When La2MgAlSe5 (space group Cmc21) is calculated with r²SCAN+rVV10, the average La Bader charge is 1.71 e, the average Mg Bader charge is 1.68 e, the average Al Bader charge is 2.21 e and the average Se Bader charge is -1.46 e.